Calculated properties

## Ti$_3$Cr$_2$C$_2$N$_3$ (I4mm)
DFT (r2SCAN) results
net moment: 0.51 μB per atom

## MgCdHg$_2$Se$_4$ (P$\bar{1}$), -1.2% biaxial strain in the (010) plane
hybrid DFT (HSE06) results
calculated band gap: 2.02 eV

## Al$_6$Si$_5$ (R$\bar{3}$c)
DFT-LDA results
volume: 18.7 Å³ per atom

## Pb$_2$CdSeO$_6$ (Fm$\bar{3}$m)
hybrid DFT (HSE06) results
calculated smallest direct gap: 2.349 eV

## Sr$_3$Cu$_2$Zn$_2$Sb$_4$ (P$\bar{3}$m1)
HSEsol results
calculated band gap: 0.00 eV

## post-perovskite magnesium metagermanate, -0.5% biaxial strain in the (001) plane
DFT (r2SCAN) results
lattice constant a: 2.796 Å
lattice constant b: 9.288 Å
lattice constant c: 6.946 Å
density: 5.336 g/cm³
mean distance to the nearest neighbour: 1.928 Å
shortest distance from Ge to its first shell of neighbours: 1.903 Å
observed: unstrained MgGeO3 (ilmenite, R-3): density 4.97 g/cm³

## FrNa$_2$Ag$_3$Sb$_2$ (R$\bar{3}$m)
DFT (PBEsol) results
density: 5.886 g/cm³
mean distance to the nearest neighbour: 3.018 Å
lattice constant a: 5.800 Å
lattice constant c: 24.29 Å
mean distance from the Na site to its 14 nearest neighbours: 3.597 Å

## RuRhNi$_2$Cu$_8$ (I4/mmm)
MACE-MPA-0 (machine-learned potential) results
bulk modulus: 154 GPa